{"compound": "monoclinic ZrO2", "space_group": "P21/c", "system": "substitutional magnesium impurity at the zirconium site paired with a substitutional magnesium impurity at the zirconium site, lowest formation energy configuration for each q", "method": "DFT-HSE06", "remark": "the pair may not be bound; not checked against measurements", "hydrostatic strain-induced shift in formation energy for charge state q = -4 at ΔV/V = -1.5%, with EF at the valence band maximum [meV]": 96, "hydrostatic strain-induced shift in formation energy for charge state q = -4 at ΔV/V = +1.5%, with EF at the valence band maximum [meV]": -37, "formation enthalpy change of the defect in charge state -4 with -2% equibiaxial strain in the (001) plane, Fermi energy at the valence-band edge [meV]": 432, "formation enthalpy change of the defect in charge state -4 with +2% equibiaxial strain in the (001) plane, Fermi energy at the valence-band edge [meV]": -308, "strain-induced shift in formation energy for charge state q = -4 with EF at the valence band maximum, uniaxial stress along [100], ε = -1% [meV]": 164, "strain-induced shift in formation energy for charge state q = -4 with EF at the valence band maximum, uniaxial stress along [100], ε = +1% [meV]": -158}
{"compound": "argutite (GeO2)", "system": "substitutional cadmium impurity at the germanium site, lowest formation energy configuration for each q", "method": "DFT-HSE06", "remark": "the supercell may bias an open shell's anisotropy; not checked against measurements", "hydrostatic strain-induced shift in formation energy for charge state q = 0 at ΔV/V = -1.5% [meV]": 233, "hydrostatic strain-induced shift in formation energy for charge state q = 0 at ΔV/V = +1.5% [meV]": -225, "change in defect formation energy at -2% biaxial strain in the (001) plane for charge state 0 [meV]": 322, "change in defect formation energy at +2% biaxial strain in the (001) plane for charge state 0 [meV]": -252, "formation energy change ΔE_form of the defect in charge state 0 (uniaxial stress ∥ [100], -1% strain) [meV]": 35, "formation energy change ΔE_form of the defect in charge state 0 (uniaxial stress ∥ [100], +1% strain) [meV]": -44}
{"compound": "alpha-quartz SiO2", "space_group": "P3221", "system": "substitutional tin impurity at the silicon site paired with a substitutional boron impurity at the silicon site, lowest formation energy configuration for each q", "method": "DFT-HSE06", "remark": "the supercell may bias an open shell's anisotropy; not checked against measurements", "hydrostatic strain-induced shift in formation energy for charge state q = 0 at ΔV/V = -1.5% [meV]": -5, "hydrostatic strain-induced shift in formation energy for charge state q = 0 at ΔV/V = +1.5% [meV]": 10, "change in defect formation energy at -2% biaxial strain in the (001) plane for charge state 0 [meV]": -52, "change in defect formation energy at +2% biaxial strain in the (001) plane for charge state 0 [meV]": 62, "ΔE_form (-1% strain, uniaxial stress ∥ [100], q = 0, most stable orientation) [meV]": -48, "ΔE_form (+1% strain, uniaxial stress ∥ [100], q = 0, most stable orientation) [meV]": -18}
{"compound": "alpha-Al2O3", "space_group": "R-3c", "system": "interstitial hydrogen paired with a substitutional carbon impurity at the aluminum site, lowest formation energy configuration for each q", "method": "DFT-HSE06", "remark": "depends on the cell's size; not checked against measurements", "hydrostatic strain-induced shift in formation energy for charge state q = +2 at ΔV/V = -1.5%, with EF at the valence band maximum [meV]": 170, "hydrostatic strain-induced shift in formation energy for charge state q = +2 at ΔV/V = +1.5%, with EF at the valence band maximum [meV]": -184, "formation enthalpy change of the defect in charge state +2 with -2% equibiaxial strain in the (001) plane, Fermi energy at the valence-band edge [meV]": 67, "formation enthalpy change of the defect in charge state +2 with +2% equibiaxial strain in the (001) plane, Fermi energy at the valence-band edge [meV]": 296, "E_form(ε = -1%) − E_form(ε = 0), uniaxial σ ∥ [100], q = +2, EF = EV, lowest-energy orientation [meV]": 4, "E_form(ε = +1%) − E_form(ε = 0), uniaxial σ ∥ [100], q = +2, EF = EV, lowest-energy orientation [meV]": 41}
{"compound": "4H-SiC", "space_group": "P63mc", "system": "S on C's site next to interstitial F, in its lowest form at each charge", "method": "DFT-HSE06", "remark": "not checked against measurements", "hydrostatic strain-induced shift in formation energy for charge state q = +1 at ΔV/V = -1.5%, with EF at the valence band maximum [meV]": 379, "hydrostatic strain-induced shift in formation energy for charge state q = +1 at ΔV/V = +1.5%, with EF at the valence band maximum [meV]": -367, "formation enthalpy change of the defect in charge state +1 with -2% equibiaxial strain in the (001) plane, Fermi energy at the valence-band edge [meV]": 961, "formation enthalpy change of the defect in charge state +1 with +2% equibiaxial strain in the (001) plane, Fermi energy at the valence-band edge [meV]": -758, "E_form(ε = -1%) − E_form(ε = 0), uniaxial σ ∥ [100], q = +1, EF = EV, lowest-energy orientation [meV]": 238, "E_form(ε = +1%) − E_form(ε = 0), uniaxial σ ∥ [100], q = +1, EF = EV, lowest-energy orientation [meV]": -136}
{"compound": "GaN", "system": "substitutional zinc impurity at the gallium site paired with a substitutional lithium impurity at the gallium site, lowest formation energy configuration for each q", "method": "DFT-HSE06", "remark": "not checked against measurements", "hydrostatic strain-induced shift in formation energy for charge state q = -1 at ΔV/V = -1.5%, with EF at the valence band maximum [meV]": 90, "hydrostatic strain-induced shift in formation energy for charge state q = -1 at ΔV/V = +1.5%, with EF at the valence band maximum [meV]": -101, "formation enthalpy change of the defect in charge state -1 with -2% equibiaxial strain in the (001) plane, Fermi energy at the valence-band edge [meV]": 123, "formation enthalpy change of the defect in charge state -1 with +2% equibiaxial strain in the (001) plane, Fermi energy at the valence-band edge [meV]": -374, "E_form(ε = -1%) − E_form(ε = 0), uniaxial σ ∥ [100], q = -1, EF = EV, lowest-energy orientation [meV]": -24, "E_form(ε = +1%) − E_form(ε = 0), uniaxial σ ∥ [100], q = -1, EF = EV, lowest-energy orientation [meV]": -90}
{"compound": "GaAs", "system": "substitutional oxygen impurity at the arsenic site paired with a substitutional magnesium impurity at the gallium site, lowest formation energy configuration for each q", "method": "DFT-HSE06", "hydrostatic strain-induced shift in formation energy for charge state q = -2 at ΔV/V = -1.5%, with EF at the valence band maximum [meV]": -103, "change in defect formation energy at -2% biaxial strain in the (001) plane, most favorable orientation, charge state -2, Fermi level at the VBM [meV]": -533, "E_form(ε = -1%) − E_form(ε = 0), uniaxial σ ∥ [110], q = -2, EF = EV, lowest-energy orientation [meV]": -221}
{"compound": "Si", "system": "substitutional tellurium impurity paired with a substitutional sulfur impurity, lowest formation energy configuration for each q", "method": "DFT-HSE06", "hydrostatic strain-induced shift in formation energy for charge state q = +2 at ΔV/V = -1.5%, with EF at the valence band maximum [meV]": 122, "hydrostatic strain-induced shift in formation energy for charge state q = +2 at ΔV/V = +1.5%, with EF at the valence band maximum [meV]": -121, "change in defect formation energy at -2% biaxial strain in the (001) plane, most favorable orientation, charge state +2, Fermi level at the VBM [meV]": 366, "change in defect formation energy at +2% biaxial strain in the (001) plane, most favorable orientation, charge state +2, Fermi level at the VBM [meV]": 106, "E_form(ε = -1%) − E_form(ε = 0), uniaxial σ ∥ [110], q = +2, EF = EV, lowest-energy orientation [meV]": 142, "E_form(ε = +1%) − E_form(ε = 0), uniaxial σ ∥ [110], q = +2, EF = EV, lowest-energy orientation [meV]": -25}